gaseous AlHBr2, name: dibromohydridoaluminium by ωB97M-V//ωB97X-D3(BJ) → IP_vert 10.87 eV, IE_ad 10.30 eV
gaseous Y(MeCp)2, name: bis(methylcyclopentadienyl)yttrium by ωB97M-V//ωB97X-D3(BJ) (remark: not checked against measurements) → IP_vert 4.58 eV, IE_ad 4.56 eV
gaseous RhF6, name: rhodium hexafluoride by B2GP-PLYP-D3(BJ)//ωB97X-D3(BJ) (remark: not checked against measurements) → IP_vert 14.73 eV, adiabatic IE to a weakly bound cationic complex of fragments 14.12 eV, electron affinity (vertical) 5.98 eV, adiabatic electron affinity 6.26 eV, E(neutral) − E(anion) at the anion's equilibrium geometry 6.31 eV
gaseous SbHMe2, name: hydridodimethylantimony by PBE0-D3(BJ)//ωB97X-D3(BJ) (remark: not checked against measurements) → IP_vert 8.68 eV, IE_ad 8.16 eV
gaseous HfCl(NH2)3, name: triamidochlorohafnium by PBE0-D3(BJ)//ωB97X-D3(BJ) (remark: not checked against measurements) → IP_vert 9.15 eV, IE_ad 8.51 eV
gaseous TaCl4(OH), name: tetrachloro(hydroxo)tantalum by B2GP-PLYP-D3(BJ)//ωB97X-D3(BJ) (remark: not checked against measurements) → IP_vert 11.21 eV, IE_ad 9.98 eV, electron affinity (vertical) 1.91 eV, adiabatic electron affinity 2.21 eV, E(neutral) − E(anion) at the anion's equilibrium geometry 2.51 eV
gaseous Zn(OSiH3), name: (siloxo)zinc by B2GP-PLYP-D3(BJ)//ωB97X-D3(BJ) (remark: not checked against measurements) → IP_vert 8.97 eV, electron affinity (vertical) 1.78 eV, adiabatic electron affinity 2.03 eV, E(neutral) − E(anion) at the anion's equilibrium geometry 2.44 eV
gaseous InMeBr, name: bromo(methyl)indium by PBE0-D3(BJ)//ωB97X-D3(BJ) (remark: not checked against measurements) → IP_vert 7.81 eV, IE_ad 6.83 eV, electron affinity (vertical) 1.60 eV, adiabatic electron affinity 2.06 eV, E(neutral) − E(anion) at the anion's equilibrium geometry 2.30 eV
gaseous InMe2F, name: fluorodimethylindium by r2SCAN-D4//ωB97X-D3(BJ) (remark: not checked against measurements) → IP_vert 9.54 eV, IE_ad 8.82 eV, adiabatic electron affinity 0.73 eV, E(neutral) − E(anion) at the anion's equilibrium geometry 1.54 eV
gaseous AlMe3(PH3), name: trimethyl(phosphine)aluminium by ωB97M-V//ωB97X-D3(BJ) (remark: not checked against measurements) → IP_vert 9.17 eV, IE_ad 8.20 eV
gaseous CF3CHFCF3, name: 1,1,1,2,3,3,3-heptafluoropropane by r2SCAN-D4//ωB97X-D3(BJ) (remark: this method's mean absolute error is over its lab check's limit) → IP_vert 12.66 eV
gaseous CoF, name: cobalt monofluoride by CCSD(T)//ωB97X-D3(BJ) (remark: not checked against measurements; a ground state's spin is unsure) → IP_vert 8.64 eV, IE_ad 8.56 eV, electron affinity (vertical) 1.57 eV, adiabatic electron affinity 1.60 eV
gaseous NH2Br, name: bromoamine by CCSD(T)//ωB97X-D3(BJ) → IP_vert 10.01 eV
gaseous HfCl2, name: hafnium dichloride by PBE0-D3(BJ)//ωB97X-D3(BJ) (remark: not checked against measurements) → IP_vert 8.09 eV, IE_ad 7.40 eV, electron affinity (vertical) 1.22 eV, adiabatic electron affinity 1.28 eV, E(neutral) − E(anion) at the anion's equilibrium geometry 1.41 eV
gaseous Mn(MeCp), name: (methylcyclopentadienyl)manganese by r2SCAN-D4//ωB97X-D3(BJ) → IP_vert 6.94 eV, IE_ad 6.74 eV
gaseous RuCp(allyl)(CO), name: (allyl)(carbonyl)(cyclopentadienyl)ruthenium by B2GP-PLYP-D3(BJ)//ωB97X-D3(BJ) (remark: not checked against measurements) → IP_vert 7.87 eV, IE_ad 7.28 eV
gaseous Al(NEt2), name: (diethylamido)aluminium by r2SCAN-D4//ωB97X-D3(BJ) (remark: this method's mean absolute error is over its lab check's limit) → IP_vert 7.57 eV
gaseous WF3(NH2), name: amidotrifluorotungsten by r2SCAN-D4//ωB97X-D3(BJ) (remark: not checked against measurements) → IP_vert 8.63 eV, IE_ad 7.54 eV, electron affinity (vertical) 0.93 eV, adiabatic electron affinity 1.24 eV, E(neutral) − E(anion) at the anion's equilibrium geometry 1.47 eV
gaseous TiH2F, name: fluorodihydridotitanium by r2SCAN-D4//ωB97X-D3(BJ) (remark: not checked against measurements) → IP_vert 8.92 eV, ionization energy (adiabatic, cation rearranged) 7.61 eV, electron affinity (vertical) 0.92 eV, adiabatic electron affinity 1.12 eV
gaseous As(O)H, name: hydridooxoarsenic by CCSD(T)//ωB97X-D3(BJ) (remark: not checked against measurements) → IP_vert 10.15 eV, ionization energy (adiabatic, cation rearranged) 8.28 eV, electron affinity (vertical) 1.08 eV, adiabatic electron affinity 1.24 eV, E(neutral) − E(anion) at the anion's equilibrium geometry 1.26 eV
gaseous WO2S, name: dioxosulfidotungsten by ωB97M-V//ωB97X-D3(BJ) (remark: not checked against measurements) → IP_vert 9.86 eV, IE_ad 9.59 eV, electron affinity (vertical) 3.44 eV, adiabatic electron affinity 3.75 eV, E(neutral) − E(anion) at the anion's equilibrium geometry 4.21 eV
gaseous GaMe(tBu), name: (tert-butyl)(methyl)gallium by ωB97M-V//ωB97X-D3(BJ) (remark: not checked against measurements) → IP_vert 6.70 eV, IE_ad 5.72 eV, electron affinity (vertical) 0.71 eV, adiabatic electron affinity 1.12 eV, E(neutral) − E(anion) at the anion's equilibrium geometry 1.38 eV
gaseous SiHF2I, name: difluoroiodosilane by B2GP-PLYP-D3(BJ)//ωB97X-D3(BJ) → IP_vert 10.39 eV, IE_ad 9.96 eV
gaseous Ti(OH)3, name: trihydroxotitanium by r2SCAN-D4//ωB97X-D3(BJ) (remark: not checked against measurements) → IP_vert 7.37 eV, IE_ad 7.13 eV, adiabatic electron affinity 0.12 eV, E(neutral) − E(anion) at the anion's equilibrium geometry 0.80 eV